crystal & symmetry & case & functional & remark & result \\
\hline
huntite-type HoAl₃(BO₃)₄ & - & Al-on-Ho antisite defect, in the growth environment that most promotes this defect & r²SCAN with HSE06 band edges & - & formation energy (E_F = E_g/2) 1.93 eV \\
rock-salt MgS & - & Dy replacing Mg & HSE06 & further charges may be stable; 4f levels left out & donor level (+/0) above E_v 3.78 eV; donor level (+/0) below E_c 0.02 eV \\
α-As₂Se₃ & - & Br replacing Se, atomic position 4e: 0.13, 0.62, 0.6 & r²SCAN+rVV10 with HSE06 band edges & - & number of unpaired electrons per defect of charge +1 0.00; number of unpaired electrons per defect of charge 0 1; number of unpaired electrons per defect of charge -1 0.00 \\
(100) ullmannite-type PdSbS surface & - & SbS-terminated, with Pd beneath & r2SCAN & - & electron work function 4.93 eV \\
(100) MgHf₂O₅ surface & Cmcm, orthorhombic & MgHf₂O₅-terminated, with MgHf₂O₅ beneath & r2SCAN & - & surface energy γ 1.14 J m-2 \\
Ga₀.₃₆₄Al₀.₆₃₆As & F4̄3m, cubic & substitutionally disordered alloy & r2SCAN & - & formation enthalpy -0.56 eV per atom \\
Ba₂In₂O₅ & Ima2, orthorhombic & N replacing O, at (0.25, 0.63, 0.37) on the 4b Wyckoff position & r²SCAN with HSE06 band edges & - & zero-phonon line energy E_ZPL for capture of a hole by the defect with charge -1 1.41 eV; reorganisation energy λ for hole capture by a centre of charge -1 0.69 eV; ⟨ħω⟩ (h⁺ capture, initial q = -1) 46 meV; lower-bound estimate of the Huang–Rhys parameter S for hole trapping in charge state -1 15.0; classical barrier ΔE_b for non-radiative hole capture in the -1 charge state 0.19 eV; vertical emission energy for radiative hole capture by the -1 state 0.72 eV \\
Ba₃SiO₅ & I4/mcm, tetragonal & H in an interstitial position & HSE06 & - & transition level (+/−) above E_v 3.53 eV; transition level (+/−) below E_c 1.48 eV \\